Simulation summary

Ca₂RuGaN [P4/mmm]
functional: r2SCAN
remark: without LO-TO splitting
highest zone-center phonon frequency: 708 cm-1

ScPS [P4/nmm]
functional: r2SCAN
remark: without LO-TO splitting
highest zone-center phonon frequency: 323 cm-1

Mg₂Al₂S₂Se₃ [P3̄m1]
functional: rVV10
remark: without LO-TO splitting
highest zone-center phonon frequency: 544 cm-1

Fe₆ZnGe [P4/mmm], +1.6% biaxial strain in the (001) plane, other dimensions held
functional: SevenNet-0 (machine-learned potential)
remark: without LO-TO splitting
highest zone-center phonon frequency: 219 cm-1

AgZnAlS₃ [Cm]
functional: PBEsol
remark: without LO-TO splitting
highest zone-center phonon frequency: 471 cm-1

Ag₂CdSiSe₄ [I4̄2m], -0.5% uniaxial strain along [001]
functional: SevenNet-l3i5+D3(BJ) (machine-learned potential)
remark: without LO-TO splitting
highest zone-center phonon frequency: 408 cm-1

Ba₂TlAlO₅ [Imma]
functional: r2SCAN
remark: without LO-TO splitting
highest zone-center phonon frequency: 779 cm-1

Pb₂Zn₃CdO₆ [C2]
functional: r2SCAN
remark: without LO-TO splitting
highest zone-center phonon frequency: 587 cm-1

CdHg₄SeTe₄ [R3m]
functional: PET-OMAD-S (machine-learned potential)
remark: without LO-TO splitting
highest zone-center phonon frequency: 177 cm-1

TiAu₅ [Cmmm], at 20 GPa
functional: PBEsol
remark: without LO-TO splitting
highest zone-center phonon frequency: 252 cm-1

PbZn₂HgSe₂Te₂ [Cm]
functional: r2SCAN
remark: without LO-TO splitting
highest zone-center phonon frequency: 208 cm-1

W₄Pt [R3̄m]
functional: PET-MAD-S 1.6 (machine-learned potential)
remark: without LO-TO splitting
highest zone-center phonon frequency: 176 cm-1